First-principles data

## Y₂CuZn₃Al₄ (space group #115)
r2SCAN results
elastic shear modulus: 47.1 GPa
Young's modulus E: 120 GPa
negative ratio of transverse to axial strain: 0.27
calculated density: 5.04 g/cm3
bulk modulus: 88.8 GPa
elastic anisotropy (universal index): 0.17

## Y2ScSn2 (space group P4/mbm)
r2SCAN results
elastic shear modulus: 46.5 GPa
Young's modulus E: 114 GPa
negative ratio of transverse to axial strain: 0.23
calculated density: 5.68 g/cm3
bulk modulus: 71.1 GPa
elastic anisotropy (universal index): 0.32

## AgSiF₅ (space group #15)
r2SCAN results
elastic shear modulus: 10.8 GPa
Young's modulus E: 29.8 GPa
negative ratio of transverse to axial strain: 0.38
calculated density: 3.95 g/cm3
bulk modulus: 36.2 GPa
elastic anisotropy (universal index): 12

## AuCu3-type GdSn₃
r2SCAN results
elastic shear modulus: 20.1 GPa
Young's modulus E: 54.4 GPa
negative ratio of transverse to axial strain: 0.35
calculated density: 8.19 g/cm3
bulk modulus: 62.1 GPa
elastic anisotropy (universal index): 1.3